Calculated properties

PtAg5 in P-62m / HSE12s / computed VBM–CBM gap 0.0 eV
(110)-oriented monoclinic RbTlS surface in #12, film 12.6 angstroms in thickness / HISS / computed VBM–CBM gap 2.1 eV
(10-11)-oriented rhombohedral SrTiO3 surface in #148, film 4.4 angstroms in thickness / DFT-r2SCAN / computed VBM–CBM gap 4.1 eV; vs experiment: SrTiO3 (perovskite): band gap 3.2 eV (n-type anode, band-gap light photon energy)
O3-NaCoO2 in R-3m, (11-20) surface, 4.3 Å film / DFT-r2SCAN (remark: doubtful: the run may have ended in a false, metastable or unconverged electronic or spin state) / computed VBM–CBM gap 0.2 eV
monoclinic GeBiSbTe4 in #11 / rev-vdW-DF2 / computed VBM–CBM gap 0.4 eV; vs experiment: GeBiSbTe4 (trigonal, R-3m): band gap 0.2 eV
(11-20)-oriented rhombohedral RuRh2Pd surface in #166, film 9.4 angstroms in thickness / DFT-HSE06 / computed VBM–CBM gap 0.0 eV
tetragonal IrPd3 in #139 / DFT-HSE06 / computed VBM–CBM gap 0.0 eV
orthorhombic Ba2MgBi2 in #36 / DFT-HSE06 / computed VBM–CBM gap 0.9 eV
WIrCo2, slab cut parallel to the (010) plane, ~9 Å slab cut parallel to the {10-10} planes of the hexagonal parent structure / DFT-PBEsol / computed VBM–CBM gap 0.0 eV
(001)-oriented orthorhombic KGa surface in #62, film 12.7 angstroms in thickness / mTASK / computed VBM–CBM gap 0.0 eV
RhAuIn4, slab cut parallel to the (101) plane, t_film ≈ 7 Å, surface ∥ parent {111}_cubic / HISS+SOC / computed VBM–CBM gap 0.0 eV
(100)-oriented monoclinic CrRu2 surface in #12, film 13.9 angstroms in thickness / v2-sregTM / computed VBM–CBM gap 0.0 eV
monoclinic IrCo2Cu2Al5 in #12 / DFT-HSE06 / computed VBM–CBM gap 0.0 eV
hexagonal Zr3PdNiCuAl3 in #174 / HISS+SOC / computed VBM–CBM gap 0.0 eV
orthorhombic Ti2Ru in #63 / MS-B86bl / computed VBM–CBM gap 0.0 eV
(10-10)-oriented hexagonal YPtNi surface in #189, film 11.7 angstroms in thickness / DFT-HSE06 / computed VBM–CBM gap 0.0 eV